Computed values

the Y-Pt-Ag compound YPtAg (space group Cmcm) was studied in LDA (VWN), where its density of states within about 0.2 eV of the Fermi level equals 0.429 states/eV per atom.